Computed values

When the (110) surface of rock-salt ScN [Fm-3m] (9.5 Å film) is calculated with GGA-PBEsol, the E_vac − E_CBM is 3.05 eV.
We ran GGA-PBEsol on the (11-20) surface of AlGaAs2 [P3m1] (4.0 Å film) and found that its E_vac − E_CBM is 3.79 eV.
When the (0001) surface of SnGe [R-3m] (21.2 Å film, hydrogen-capped) is calculated with RPBE, the E_vac − E_CBM is 4.22 eV.
When the (11-20) surface of ScAlN2 [P3m1] (10.0 Å film) is calculated with r2SCAN+rVV10, the E_vac − E_CBM is 1.90 eV.
We ran PBE0+D3(BJ) on the (100) surface of Hf2N2O [C2/m] (4.4 Å film) and found that its E_vac − E_CBM is 2.55 eV.
We ran HSE06@PBE on InAlPAs(11-20) [P3m1] (film thickness 4.1 Å) and found that its E_vac − E_CBM is 3.43 eV.
We ran DFT-LDA on a (110)-oriented surface of tin(II) sulfide (SnS) [Pnma] (film thickness 9.4 Å) and found that its E_vac − E_CBM is 4.59 eV. When SnS (Pnma) is measured, the electron affinity is 3.65 eV (single crystal, 300 K, XPS and IPES).
When a 2D form of PbSn2O3 [P21/m] (N = 2 layers) is calculated with HSE06@PBE, the E_vac − E_CBM is 2.87 eV.
We ran GGA-PBE on TiNbO4(010) [Pnc2] (film thickness 9.3 Å) and found that its E_vac − E_CBM is 4.55 eV.
We ran GGA-PBE on the (110) surface of Ge [I4/mmm] (12.2 Å film, hydrogen-capped) and found that its E_vac − E_CBM is 3.81 eV.
When the (100) surface of Ga3P2As [I-4m2] (3.9 Å film) is calculated with GGA-PBEsol, the E_vac − E_CBM is 3.62 eV.
When a sheet of HfZrSn2S8 [Pm] (2 layers) is calculated with r2SCAN+D3(BJ), the E_vac − E_CBM is 5.34 eV.
We ran PBE+D2 on a sheet of MoSeTe [P-3m1] (1 layer) (remark: doubtful) and found that its E_vac − E_CBM is 4.17 eV.
When a 2D form of HfZrSe4 [C2/m] (N = 3 layers) is calculated with DFT-LDA, the E_vac − E_CBM is 5.46 eV.
We ran r2SCAN+D3(BJ)-ATM on cubic strontium difluoride(311) (film thickness 5.3 Å) and found that its E_vac − E_CBM is 0.91 eV.
We ran DFT-LDA on the (10-10) surface of Pb2CdS2Se [P-3m1] (14.2 Å film) and found that its E_vac − E_CBM is 4.25 eV.
We ran GGA-PBE on a 2D form of AgInI4 [P2/m] (layer count 1) and found that its E_vac − E_CBM is 4.80 eV.
We ran GGA-PBE on a 2D form of Al7GaTe4Se4 and found that its E_vac − E_CBM is 3.62 eV.
When a 2D form of Bi4S3Te3 is calculated with r²SCAN, the E_vac − E_CBM is 4.73 eV.
When the (11-20) surface of Ga2AlP2As [P3m1] (3.9 Å film) is calculated with PW91, the E_vac − E_CBM is 3.57 eV.
We ran r2SCAN+D3(BJ) on a 2D form of AsSbSe2Te [R3m] (N = 3 layers) (remark: doubtful) and found that its E_vac − E_CBM is 4.90 eV.
When a (110) film of GaN (about 8 Å thick, with Al for the outermost Ga) is calculated with HSE06@PBE, the E_vac − E_CBM is 3.28 eV.
We ran GGA-PBE on a (100)-oriented surface of zirconium titanate (ZrTiO4) [Pmma] (film thickness 7.8 Å) and found that its E_vac − E_CBM is 4.36 eV.
We ran r²SCAN on wurtzite SiGe(11-20) (9.8 Å film with H-terminated surfaces) and found that its E_vac − E_CBM is 3.14 eV.